Within LAK on r2SCAN geometries, a Zn atom (with a share of the trapped electrons; neighbours O at 1.92, 1.93 and 2.37 Å; nearest metal Ga at 2.41 Å; 1.9 Å from the defect) at an O vacancy (charge 0; the missing O was bonded to 2 Ga and 1 Zn; nearest metals Ga at 1.7 Å, Ga at 1.8 Å, Zn at 1.9 Å, Zn at 2.9 Å and Zn at 3.6 Å) in low-density non-crystalline InGaZnO4 (mass density 5.24 g/cm³) (remark: such values missed their lab check; a learned potential made the glass) is found to have a C_Q(⁶⁷Zn) of 33.8 MHz and a ηQ of 0.23.
Within transition-state theory on rev-vdW-DF2//r2SCAN+rVV10, the reaction O-H* + Ru(EtCp)2 → O-Ru(EtCp)* + EtCpH (Ru(EtCp)2 = bis(ethylcyclopentadienyl)ruthenium) at a full inhibitor layer of dichlorodimethylsilane (bound by SiMe2Cl2 + H* → SiC2H6Cl* + HCl; 2.8 per nm²) on amorphous SiO2 with 4.1 OH/nm² (10 Pa gas pressure, 1.45 nm² cell) (remark: not checked against measurements; one patch of a glass that a learned potential made; the slab has a lower form; with estimated vibrations) is found to have a log10 of the site-normalised net rate (s⁻¹) at 150 °C, parallel reactions not considered of -25.0, a log10 of the site-normalised net rate (s⁻¹) at 250 °C, parallel reactions not considered of -20.8 and a log10 of the site-normalised net rate (s⁻¹) at 350 °C, parallel reactions not considered of -18.0.
Within r2SCAN+rVV10, a free-standing (001) slab of polar orthorhombic (Pca21) ZrO2 with 4 cation layers (polar along c, both faces bare and identified by their as-cleaved polarity) (remark: not checked against measurements; the film left that phase as it relaxed, and what it became depends on the search; the k-mesh can miss a band edge) is found to have an ionisation energy of the positively polarised face of 7.36 eV, an ionisation potential at the negatively polarised face of 7.36 eV, an electron affinity (EA) on the face with positive polarisation charge of 3.38 eV, an E_vac − E_CBM at the negative polar face of 3.38 eV and a theoretical electronic band gap (counting any surface states) of 3.99 eV.
a layer of adsorbed N atoms on Si/Ti-terminated C54 TiSi2(131) (lattice parameters a < b < c) (cell cross-section 1.11 nm^2) was studied in r2SCAN+rVV10//rev-vdW-DF2 (remark: not checked against measurements; the surface itself rearranges; lies above a mixture of thinner and denser layers in rev-vdW-DF2), where its E_form per adsorbate (mean, 7.2 nm⁻², N2(g) reference) equals -1.33 eV, its E_form per adsorbate (mean, 9.0 nm⁻², N2(g) reference) equals -1.27 eV, its E_form per adsorbate (mean, 10.9 nm⁻², N2(g) reference) equals -1.34 eV, its E_form per adsorbate (mean, 12.7 nm⁻², N2(g) reference) equals -1.32 eV and its E_form per adsorbate (mean, 14.5 nm⁻², N2(g) reference) equals -1.29 eV.
Within harmonic transition-state theory on rev-vdW-DF2, the reaction AlH3(N(CH3)3)* → AlH3* + N(CH3)3* on Al-terminated θ-CuAl2(001) (remark: this method missed its lab check on barriers) is found to have a log10 of the forward rate coefficient in s⁻¹ at 200 °C of 5.8, a log10 of the forward rate coefficient in s⁻¹ at 300 °C of 7.2, a log10 of the forward rate coefficient in s⁻¹ at 400 °C of 8.1, a log10 of the reverse rate constant in s⁻¹ at 300 °C, per site at unit coverages of 8.7 and a log10 of the reaction probability per gas-surface collision at 300 °C of 0.0.
Si3N4 [P63/m] (β-Si3N4-type structure, in shear on (0001) along [-12-10], other stresses relaxed) was studied in r2SCAN (remark: not checked against measurements; the crystal gives way abruptly), where its γ_eng at τ_peak equals 28.9 %.
Within HSE06-D3(BJ)//r2SCAN+rVV10, the reaction O-H* + HfCl4 → O-HfCl3* + HCl at a full inhibitor layer of ethanol (bound by EtOH + OH* → C2H5O* + H2O; 4.1 per nm²), less one molecule per cell, on amorphous TiO2 with 4.1 OH/nm² (simulation cell cross-section 1.46 nm²) (remark: not checked against measurements; one patch of a glass that a learned potential made) is found to have a reaction energy to the fully separated products, referenced to the separated reactants of -0.81 eV.
An O atom (bonded to 4 Ga at 1.95 to 2.22 Å) in Ga2O3 with an amorphous structure (undefected host, quenched structure no. 3) was studied in r2SCAN (remark: such values missed their lab check; a learned potential made the glass), where its electric quadrupole coupling constant C_Q of the O-17 nucleus equals 4.51 MHz and its ηQ equals 0.59.
N at an interstitial site in α-Al2O3 (charge +1, spin 1, about C1 symmetry, nucleus: O with 4 Al at 1.85 to 2.00 Å, 2.34 Å from the atom with the most spin) was studied in DD-PBE0 on HSE06 geometries (remark: a lower, rearranged state exists; the ground state is unsure), where its a_iso(¹⁷O) equals -8.25 MHz, its A_dip(¹⁷O) (A∥ = A_iso + 2A_dip) equals -3.82 MHz, its CQ(¹⁷O) equals 2.11 MHz and its ∫(ρ↑ − ρ↓) dV over the atom's Voronoi cell equals 0.040 electrons.
Within B2GP-PLYP-D3(BJ)//ωB97X-D3(BJ), the dissociative attachment process e + CF2ClBr → F⁻ + CFClBr in the gas phase (remark: not checked against measurements) is found to have a reaction threshold energy from thermochemistry at 0 K of 1.40 eV.
Within LAK, Al4Ca [I4/mmm] (structure optimized with r2SCAN) is found to have a ⟨vF⟩ of 8.51 ×10⁵ m/s.
Within HSE06 at r2SCAN's lattice, C-site Cl complexed with Si-site B in 4H-SiC (4H polytype, charge +2, Cs symmetry, atom: the defect's B, with 3 C as neighbours) is found to have a largest wavenumber from the one-atom partial Hessian (rest of the lattice frozen) of 761 cm^-1.
An ordered monolayer of the alkene C13H26 (Si-H* + R-CH=CH2 → Si-CH2CH2R*, R = undecyl) on Si(111), with one H on each top Si atom (3.13 molecules per nm², 2 per cell) was studied in rev-vdW-DF2 (remark: not checked against measurements), where its average reaction energy per adsorbate (uncoated surface and gas as reference, negative = favourable) equals -2.22 eV and its SAM formation energy per area vs the unfunctionalized surface and gas-phase precursor (favorable when negative) equals -6.9 eV/nm².
Within r2SCAN+rVV10, interstitial F at the coincidence interface of C54 TiSi2(001) with two sheets of graphene (one solute atom per 0.59 nm², matched at 1:4 surface cells, rotated by 0.1°, graphene strained by -2.8% and -3.4%, with a the shortest axis and c the longest) (remark: the same calculation in r2SCAN missed its lab check; an idealized interface, with no sites tried inside the graphene) is found to have a Rice–Wang ΔW_sep per solute atom (solute on the graphene fracture surface, < 0 if embrittling) of 2.98 eV and a change in the work of separation per area (solute on the graphene fracture surface) of 0.81 J/m².
an atomic Cl adsorbate on the Si termination of CoSi2(111) after preadsorption of CH2CHCH2 to a surface density of 6.3 per nm² (cell cross-section 1.12 nm^2) was studied in rev-vdW-DF2 (remark: the surface itself rearranges; the layer rearranges into a higher form than its reference, and a lower one may exist; the search may have missed a lower arrangement of the layer), where its total net Bader charge summed over the adsorbate atoms equals -0.74 e, its ΔΦ_ads equals 0.27 eV and its upper end of the adsorbate's harmonic vibrational spectrum equals 280 cm^-1.
Within r2SCAN+rVV10 on rescaled rev-vdW-DF2 geometries, the Ru_Al defect in the topmost plane of the Al-terminated (110) surface of Al3Ta (remark: the same calculation in rev-vdW-DF2 missed its lab check on pure metals) is found to have an E_f(Ru_Al) with respect to solid Ru and Al of 1.14 eV and a ΔE_seg (this site minus the equivalent site at 5.3 Å depth) of 0.25 eV.